With PBEsol, we obtain for a (11-20) slab of In3As2Sb [P3m1, trigonal] (8.8 Å thick layer) a mean nearest-neighbor separation of 2.656 Å, a distance between the top and bottom atomic planes of the slab of 7.674 Å and a separation of the closest pair of atoms of 2.613 Å.
Calculations on a substitutional tin impurity at the gallium site (Sn_Ga) in Bi2GaIn [P-4m2, tetragonal] (12.5% Sn substitution) with PBE (remark: doubtful: the k-mesh, or the interpolation on it, may be too coarse) yield a mean density of states in a window of roughly ±0.4 eV centred on E_F of 0.356 states/eV per atom.
With PBE, we obtain for a substitutional nitrogen impurity at the sulfur site (N_S) in zincblende zinc(II) sulfide [F-43m, cubic] (on 1 of 16 sublattice sites) a lattice constant a of 5.389 Å, an average distance from the impurity site to the 4 nearest atoms of 1.978 Å and a change in cell volume per atom of -3.197 %.
Calculations on a (100) slab of NiPdGeSi [Pmn2_1, orthorhombic] (6.8 Å thick layer) with PET-OMat-S (machine-learned potential) yield a surface energy σ of 1.22 J m⁻².
Calculations on SnGe [P63mc] with PET-MAD-S 1.6 (machine-learned potential) yield a Hill shear modulus of 27.33 GPa, a Hill-averaged Young's modulus of 69.53 GPa, an elastic constant C11 of 90.04 GPa, an elastic constant C12 of 37.73 GPa, an elastic constant C13 of 23.83 GPa and an elastic constant C33 of 106.9 GPa.
With PBEsol, we obtain for a (11-20) slab of AlInPSb [P3m1, trigonal] (6.4 Å thick layer) an ionization potential (IP) of 5.17 eV.
With WC, we obtain for a (11-20) slab of AlGa3As4 [P3m1, trigonal] (10.0 Å thick layer) an ionization potential (IP) of 5.16 eV.
Calculations on the (110) surface of MoNiSi [F-43m] (9.9 Å film) with PBE yield a mean nearest-neighbor separation of 2.378 Å, a distance between the top and bottom atomic planes of the slab of 7.971 Å and a separation of the closest pair of atoms of 2.329 Å.
With rev-vdW-DF2, we obtain for a two-dimensional (2D) nanosheet of Ge2SSe [Pmc2_1, orthorhombic] (thickness of 2 layers) a mean nearest-neighbor separation of 2.480 Å, a thickness between the outermost atoms of 7.999 Å and an average layer-to-layer distance of 5.373 Å.
With rSCAN, we obtain for Li8Ge2SO7 [Pm] (remark: doubtful: it includes the strain energy of another functional's geometry) an energy relative to the composition-weighted average of Li4GeO4 and Li4GeS4 in their Cmcm forms of 53.78 meV atom⁻¹.
With PET-OMat-S (machine-learned potential), we obtain for Ta2HfC3 [P2/m, monoclinic] a bulk elastic modulus of 285 GPa.
With PBE, we obtain for the neutral selenium vacancy (V_Se) in ZnCdSeTe [P3m1, trigonal] (36 atoms per supercell, pure elements as reference) (remark: doubtful) a ΔE_f of 2.66 eV.
With MS2, we obtain for a substitutional platinum impurity at the palladium site (Pt_Pd) in palladium silicide (Pd2Si) [I4/mmm, tetragonal] ((001)-oriented, in-plane biaxial strain of +1.5%, 1 of 16 sites doped) (remark: doubtful: it includes the strain energy of another functional's geometry) a ΔE_sub of -0.22 eV.
With PBE, we obtain for the neutral iodine vacancy (V_I) (4-fold site) in barium iodide (BaI2) [P31m, trigonal] (supercell size: 27 atoms) a cell spin magnetic moment of 1 μ_B and a largest atomic spin magnetic moment of 0.025 μ_B.
With PBEsol, we obtain for a (100) slab of PdSeS [Pca2_1, orthorhombic] (5.8 Å thick layer) a mean nearest-neighbor separation of 2.271 Å, a distance between the top and bottom atomic planes of the slab of 4.508 Å and a separation of the closest pair of atoms of 2.269 Å.
With PBE+D4, we obtain for a (11-20) slab of Al4GaP5 [R3m, rhombohedral] (7.8 Å thick layer) an E_vac − E_CBM of 4.45 eV.
Calculations on a two-dimensional (2D) nanosheet of Mo2Se3S with Stillinger-Weber (force field) (remark: doubtful: the cell and its end members may not have kept one structure) yield a ΔE_mix vs. isostructural 2D MoS2 and 2D MoSe2 of 9.768 meV atom⁻¹.
With PBE, we obtain for a neutral Al vacancy (5-fold site) in BaAl4 [Immm] (under -3% of biaxial strain in the (100) plane, 25-atom cell) a mean density of states in a window of roughly ±0.4 eV centred on E_F of 0.346 states/eV per atom.
Calculations on a (100) slab of magnesium metagermanate (MgGeO3) [C2/m, monoclinic] (10.7 Å thick layer) with PBEsol yield a mean nearest-neighbor separation of 1.872 Å, a distance between the top and bottom atomic planes of the slab of 9.512 Å and a separation of the closest pair of atoms of 1.760 Å.
Calculations on the neutral tantalum vacancy (V_Ta) in NbTaLiNaO6 [R3, rhombohedral] (40 atoms per supercell, pure elements as reference) with r2SCAN yield a ΔE_f of 17.97 eV.
Calculations on SnZnCdNi [P3m1, trigonal] with PBEsol yield a mean density of states in a window of roughly ±0.2 eV centred on E_F of 0.517 states/eV per atom, a ⟨v_F⟩ of 7.654 10⁵ m/s, a Hill shear modulus of 21.43 GPa, a Hill-averaged Young's modulus of 58.89 GPa, an elastic constant C11 of 103.9 GPa and an elastic constant C12 of 54.86 GPa.
Calculations on a (101) slab of manganese disilicide (MnSi2) [I4/mcm, tetragonal] (7.2 Å thick layer) with r2SCAN (remark: doubtful: it includes the strain energy of another functional's geometry) yield a surface energy σ of 1.73 J m⁻².
Calculations on a (110) slab of Al2AgCo [P4/mmm, tetragonal] (6.1 Å thick layer) with PBEsol yield a mean density of states in a window of roughly ±0.2 eV centred on E_F of 0.718 states/eV per atom and a largest atomic spin magnetic moment of 0.374 μ_B.
With PET-OMat-S (machine-learned potential), we obtain for a substitutional indium impurity at the gold site (In_Au) (next to 8 Au and 4 Pt) in AuPt [P4/mmm, tetragonal] (on 1 of 12 sublattice sites) a ΔE_sub of -0.96 eV.